DFT results

[ωB97M-V/SMD//B3LYP-D4] reaction SiH2F-SiH3 + HF2⁻ (Si-Si cleavage, aqueous, Si cluster model), associative pathway, 3 additional explicit waters, etchant concentration 1 mol/L (remark: this method missed its lab check; in ωB97M-V/SMD it lies below a neighboring minimum, so is no barrier from that side): Gibbs free energy change from the separate reactants to transition state 3 (forming the Si–F bond and transferring H) at 25 °C = 56.5 kJ mol⁻¹, free energy of TS4 (2 hydrogen transfers) relative to the isolated reactants at 25 °C = 34.4 kJ mol⁻¹
[LAK + Boltzmann transport with a constant mean free path] hexagonal Ni6Si2B in P-62m, No. 189, relaxed using the r2SCAN functional (remark: the same calculation in r2SCAN missed its lab check; so anisotropic that a polycrystal's value can lie far from the mean): nH(295 K) from the magnitude of the mean Hall coefficient = 8.67 ×10²² cm⁻³, Hall mobility at 295 K divided by the mean free path in nm = 0.622 cm²/Vs
[HSE06-D3//r²SCAN+rVV10] SiMe3(NMe2) adsorbed on hydroxylated wurtzite ZnO(0001), with 5.6 bridging OH per nm², coverage 0.92 per nm², intact (remark: not checked against measurements; the slab has an unscreened polarization field; a bond of the surface opens): ΔE_ads (negative means binding) = -1.02 eV
[r²SCAN on r²SCAN+rVV10 geometries] clean W(110), C atom (in C2H5; bonded to 2 H and C, and to 3 W of the surface; one of 2 alike) of reacted AlEt3 (split into C2H5Al (on W) and 2 × C2H5 (on W)), adsorbate coverage of 0.88 per nm² (remark: other products may be lower): Bader charge on C in the ground state = -0.53 e, final-state partial charge on C from Bader analysis, including the charge of the core hole = -1.24 e, adsorbate Bader electron gain in the core-hole state (overstates charge transfer) = 0.70, difference between the highest and lowest initial-state C 1s shifts of like atoms = 0.14 eV
[r²SCAN+rVV10] one Hf atom on free-standing pristine monolayer InSe, where it lands (remark: this method missed its lab check; the atom pulls one of the sheet's from its place): vertical distance from the sheet midplane = 3.12 Å
[DD-PBE0 on HSE06 geometries] Si-I, Os in an interstitial position (Os_{i}), charge -1, spin 1/2, about D2d symmetry, nucleus: Si with 4 Si at 2.35 to 2.36 Å, 5.95 Å from the atom with the most spin, mean of 8 alike (remark: the isotropic part lacks core polarization): Si-29 contact hyperfine constant = -7.57 MHz, ²⁹Si anisotropic hyperfine parameter b (with A∥ = a + 2b) = -0.64 MHz
[r²SCAN-D4//ωB97X-D3(BJ)] gas-phase ion-pair formation e⁻ + Zr(CH2Ph)Cl3 → ZrCl3⁻ + CH2Ph⁺ + e⁻ (remark: not checked against measurements; a ground state's spin is unsure): thermochemical threshold at 0 K = 8.60 eV
[DFT (r2SCAN)] Hf0.5Zr0.5O2:Gd (Pca2₁, 6.25% cation-site substitution, 1.56% of O sites vacant for charge balance), (001) thin film, in-plane biaxial strain -2%, one Hf15Zr15Gd2O63 quasirandom supercell, homogeneous ferroelectric switching along the Pbcm path in which O²⁻ penetrates the cation planes (remark: the same calculation in r2SCAN+rVV10 missed its lab check; real films switch at far lower fields): intrinsic coercive field from the maximum slope of the switching path, forward = 18.5 MV/cm, intrinsic coercive field from max. dE/dP along the path, backward switching = 17.5 MV/cm
[DFT (r2SCAN)] amorphous In2O3 (a-In2O3), O atom (bonded to 3 In at 2.08 to 2.21 Å), quenched structure 2, no defects (remark: such values missed their lab check; a learned potential made the glass): oxygen-17 quadrupolar coupling C_Q = 5.67 MHz, quadrupole asymmetry parameter η = 0.45
[scalar-relativistic r²SCAN] sodium–yttrium neutral-atom pair in isolation, lowest-energy electronic solution found, interaction potential in units of the bare nucleus–nucleus Coulomb energy (remark: not checked against measurements): φ(r = 1.8 Å) = 0.00141, φ(r = 2 Å) = 0.000805, φ(r = 2.2 Å) = 0.000444, φ(r = 2.4 Å) = 0.000212, φ(r = 2.6 Å) = 6.45e-05, φ(r = 2.8 Å) = -1.86e-05
[ωB97M-V//ωB97X-D3(BJ)] gas-phase dissociative electron attachment e⁻ + CH2NMe2 → NMe2⁻ + CH2, parent molecule: dimethylaminomethyl radical (remark: not checked against measurements): thermochemical threshold at 0 K = 3.67 eV
[HSE06 on r²SCAN geometries] a-InGaZnO (In:Ga:Zn = 5:1:6), Zn atom (neighbours O at 1.92, 1.94 and 1.99 Å; H at 1.79 Å; nearest metal Ga at 3.06 Å; 1.79 Å from the defect) at interstitial H (charge 0; as H on metal; nearest metals Zn at 1.7 Å, Zn at 1.8 Å, Ga at 2.9 Å, In at 3.0 Å and Zn at 3.1 Å) (remark: a learned potential made the glass; the structure isn't a minimum in HSE06; this form is never the stable one in HSE06): s-like net spin within the atom's PAW radius = -0.014 electrons, p-orbital spin population in the atom's PAW sphere = 0.012 electrons, local d spin magnetization in the PAW sphere = 0.056 electrons
[ωB97X-D3(BJ)] gas-phase reaction TiF4 + N2H4 → Ti(NH2NH)F3 + HF: newly formed Ti–N bond distance in product 1 = 1.85 Å, first-product Mayer bond order for the newly created Ti–N bond = 1.29, Hirshfeld atomic charge of titanium in product 1 = 0.67 e, new H–F bond length in the second product = 0.93 Å, Mayer bond order of the second product's new hydrogen–fluorine bond = 0.97
[DFT (r2SCAN)] interstitial N at the coincidence interface of C54 TiSi2(001) with Ta-terminated WC-type TaN(0001), one solute atom per 1.38 nm², matched at 7:19 surface cells, rotated by 4.2°, TaN strained by -1.2% and -1.8%, with a the shortest axis and c the longest (remark: not checked against measurements; an idealized interface, with no sites tried inside the TaN; the host has moments that may be an artifact; the conductor would break within itself first): free-surface segregation energy (interstitial, bulk TiSi2 reference, solute on the TaN fracture face, negative = binding) = -3.33 eV
[harmonic transition-state theory on optB88-vdW//rev-vdW-DF2] H2O* + Cl* → HCl* + OH* on Al-terminated Al3Ta(110) (remark: the same calculation in rev-vdW-DF2 missed its lab check on barriers; a lower minimum lies just before the saddle): common logarithm of the rate constant of the forward reaction in s⁻¹ per site, at 200 °C and unit coverages = 8.4, common logarithm of the rate constant of the forward reaction in s⁻¹ per site, at 300 °C and unit coverages = 9.0, common logarithm of the rate constant of the forward reaction in s⁻¹ per site, at 400 °C and unit coverages = 9.4
[ωB97M-V//ωB97X-D3(BJ)] gaseous SnOBr2, name: dibromooxotin (remark: not checked against measurements): vertical ionisation energy (VIE) = 9.91 eV, AIE = 9.44 eV, electron affinity (vertical) = 1.75 eV, EA_adiab = 3.06 eV
[r²SCAN-D4//ωB97X-D3(BJ)] gas-phase dissociative electron attachment e⁻ + MoO2EtCl → MoO2Cl⁻ + C2H5 (remark: not checked against measurements; a ground state's spin is unsure): thermochemical threshold at 0 K = 0.44 eV
[optB88-vdW//rev-vdW-DF2] N(CH3)2(ads) layer on TiSi2(131) (C54 phase, Si/Ti-term., a < b < c), slab area 1.11 × 10⁻¹⁴ cm² per cell (remark: not checked against measurements; the surface itself rearranges; a forced packing, past saturation): adsorbate formation energy, averaged over all adsorbates at 7.2/nm², with respect to CH4(g), NH3(g) and H2(g) = 2.10 eV
[DFT (r2SCAN)] a-InGaZnO (In:Ga:Zn = 5:1:3), O atom (bonded to 2 In and 1 Zn; 3.49 Å from the defect) at an O vacancy holding two H (charge +2; as one H on metal and a hydroxyl; the missing O was bonded to 3 In and 1 Ga; nearest metals Ga at 1.8 Å, In at 2.3 Å, In at 2.3 Å, In at 2.3 Å and In at 3.5 Å) (remark: not checked against measurements; a learned potential made the glass; without the cell's charged background, about 0.2 eV higher per unit of positive charge; with the core hole its sign may differ): initial-state contribution to the O 1s binding energy shift from the average over O atoms in the defect-free film = -0.12 eV, change in the atom's initial-state O 1s binding energy on introducing the defect = 0.17 eV
[HSE06 on r²SCAN geometries (VASP)] cubic GaAs in F-43m, No. 216, As_Ga at the (111) CTB, twinned by rotation, not reflection, net charge 0 (remark: not checked against measurements): E_seg at the site nearest the fault plane, negative for binding = -0.054 eV, minimum segregation energy among sites near the fault, negative if attractive = -0.115 eV
[r²SCAN-D4//rev-vdW-DF2] Ru(GeCl3)2(CO)4 in the solid state, molecular crystal structure, sp. gr. P21, primitive cell containing 4 f.u. (remark: the same calculation in rev-vdW-DF2 missed its lab check on differences between like compounds): static sublimation energy without vibrational contributions = 101.0 kJ mol⁻¹, heat of sublimation at 298 K (approximated as static energy − 2RT) = 96.0 kJ mol⁻¹, D4 contribution to ΔE_sub (static) = 60.7 kJ mol⁻¹
[PBE0-D3(BJ)] gaseous CrO3: Cr-O bond length (central atom to ligand) = 1.563 Å, IAO partial charge of the central Cr atom = 1.51 e, QTAIM charge on the central Cr = 2.12 e
[HSE06 ΔSCF on r²SCAN+rVV10 geometries] pristine surface of amorphous InGaZnO4, N atom (in C6H18N3Ti; bonded to 2 C and Ti) of reacted Ti(NMe2)4 (split into C6H18N3Ti (on O and Zn) and C2H6N (on Ga)), adsorbate coverage of 0.86 per nm² (remark: its lab check passed, but had no case like this; one small patch, and a learned potential made the glass; other products may be lower): N 1s XPS binding energy referred to the vacuum level of the surface before adsorption and calibrated to a single measured peak = 404.72 eV
[ωB97M-V//ωB97X-D3(BJ)] gaseous Rh(dmae)⁻, quartet, anion of: (2-dimethylaminoethoxo)rhodium (remark: the doublet is spin-contaminated, so the true gap may differ much; a ground state's spin is unsure): doublet-state electronic energy with respect to the quartet state = 0.07 eV
[ωB97M-V//ωB97X-D3(BJ)] gaseous Zn(MeCp)⁺, singlet, cation of: (methylcyclopentadienyl)zinc: S–T gap E_triplet − E_singlet (without ZPVE) = 0.47 eV
[harmonic transition-state theory on optB88-vdW//rev-vdW-DF2] the reaction Ru(CH3NC(CH3)NCH2)(Me-amd)* → Ru(Me-amd)* + CH3NC(CH3)NCH2* on Ru(10-11), Me-amd: N,N'-dimethylacetamidinate (remark: the same calculation in rev-vdW-DF2 missed its lab check on barriers; the barrier may be too low, as DFT didn't follow the whole path): log10(kf/s⁻¹) at 200 °C = 3.1, log10(kf/s⁻¹) at 300 °C = 5.1, log10(kf/s⁻¹) at 400 °C = 6.6, log10 kb (s⁻¹ per site, unit coverages) at 300 °C = 2.9
[a collision-limit estimate on PBE0-D3(BJ)] gas-phase reaction GeMe3(OEt) → GeMe3 + OEt (remark: not checked against measurements): log₁₀ of the upper-bound high-pressure-limit rate coefficient in s⁻¹ at 200 °C = -21.1, log₁₀ of the upper-bound high-pressure-limit rate coefficient in s⁻¹ at 300 °C = -13.9, log₁₀ of the upper-bound high-pressure-limit rate coefficient in s⁻¹ at 400 °C = -8.9
[r²SCAN+rVV10] a free-standing (-111) film of 5 cation layers cut from monoclinic (P21/c) Hf0.5Zr0.5O2, Hf and Zr in alternate planes, with 2 × (O replaced by 2 F) on each face per 44 Å² cell (remark: not checked against measurements): E_surf (mean of both faces, relative to the crystal and free HF and H2O at 0 K) = -0.1 J m⁻², ΔE vs. bulk m-phase (P21/c) and free HF and H2O at 0 K = -39.3 meV per cation, ΔE_rxn per O exchanged for 2 F (clean-slab reference, HF consumed, H2O formed, negative if favored) = -2.157 eV, absolute vacuum-level difference between the two surfaces = 0.87 eV, shift in bulk-based ionization potential from the bare-slab value (averaged over both surfaces) = 1.50 eV
[r²SCAN+rVV10] Ca and Sn co-doped wurtzite GaN (16.7% and 16.7% of cation sites, respectively), zero pressure, one Ga32Ca8Sn8N48 SQS (remark: not checked against measurements): k_t² = 4.3 %
[DFT (r2SCAN)] baddeleyite (ZrO2), interstitial Ge diffusion, path: the lowest for long-range travel within one plane, charge +4 (remark: a rival form or path lies close; not checked against measurements): migration energy Em at ΔV/V0 = -1.5% (hydrostatic) = 2.544 eV, migration energy Em at ΔV/V0 = +1.5% (hydrostatic) = 2.655 eV, migration energy at -2% biaxial strain in the (001) plane = 2.796 eV, migration energy at +2% biaxial strain in the (001) plane = 2.384 eV, migration barrier Em, uniaxially stressed along [100] to -1% strain = 2.493 eV, migration barrier Em, uniaxially stressed along [100] to +1% strain = 2.714 eV
[DFT (LDA)] perovskite-type SrTiO3 in which zirconium replaces 1 of the titanium atoms in 4 formula units, (111)-oriented film under 0% biaxial strain, space group P1 (remark: not checked against measurements; for one orientation of the dopants): theoretical Eg = 2.1 eV
[ωB97M-V//r²SCAN+rVV10] amorphous SiO2 with 4.1×10¹⁴ OH/cm², reaction [C11H19O2]* + HfCp(NMe2)3 → NMe2* + [C11H19O2]Hf(C5H5)(NMe2)2 (HfCp(NMe2)3 = (cyclopentadienyl)tris(dimethylamido)hafnium) at a full inhibitor layer of 2,2,6,6-tetramethyl-3,5-heptanedione (enol) (bound by Hthd + OH* → C11H19O2* + H2O; 1.4 per nm²), 1.45 nm² of surface per supercell (remark: not checked against measurements; from a constrained structure, not a true saddle; one patch of a glass that a learned potential made; the reference layer relaxed to a lower form; the slab has a lower form): ETS relative to the separated reactants = 3.04 eV, surface reaction barrier starting from the adsorbed state = 4.12 eV